Computed values

Compound, Symmetry, Case, Functional, Remark, Result
orthorhombic Hf₃Rh₆Zn₂Ga, #71, -, HSE12, -, "near-Fermi-level density of states (DOS, window half-width ≈ 0.4 eV) 0.290 states/eV per atom; E_mix (ref. HfRh₂Zn and HfRh₂Ga, both Fm3̄m) -6.613 meV/atom"
tetragonal BeCdO₂, #122, at p = 6 GPa, r2SCAN, -, relative volume variation -3.910 %
tetragonal ZrNb₂Al, #123, -, r²SCAN+SOC, -, V/N 18.7 Å³/atom
orthorhombic HfVW₂, #65, lattice fixed to that of NbVW₂, r²SCAN+rVV10, -, "near-Fermi-level density of states (DOS, window half-width ≈ 0.2 eV) 0.899 states/eV per atom; ⟨v_F⟩ 4.370 10⁵ m/s"
Ti2InN, P63/mmc, -, PBEsol, -, ab-plane electron-phonon resistivity at 300 K 32.12 μΩ cm; phonon resistivity ρ_ph parallel to c at T = 300 K 32.48 μΩ cm; electron-phonon coupling strength λ 0.420; electronic mean free path at T = 300 K 7.600 nm
tetragonal ordered CdTe₀.₅S₀.₅, #115, -, RPA@r²SCAN, -, "E_mix (ref. CdTe and CdS, both F4̄3m) 33.42 meV/atom"
Mg5TiGa2, C222, -, SOGGA, -, magnetic moment per atom 0.12 μB per atom
Cu2InAlO4, P2/m, -, MS0, doubtful, reciprocal of the direction-averaged inverse hole effective mass 1.103 mₑ
monoclinic ordered MnS₀.₇₅Se₀.₂₅, #8, -, r²SCAN+rVV10, not the ground state, magnetic moment per atom 2.50 μB per atom
tetragonal Ag₅Cu₃, #123, under uniaxial strain of -0.75% in the [110] direction, PET-OMat-S (machine-learned potential), -, V/N 15.5 Å³/atom
tetragonal RbNaSe, #129, -, HSE06, -, theoretical bandgap energy 2.92 eV
KScS2, P-3m1, -, LDA, -, E_f -1.91 eV per atom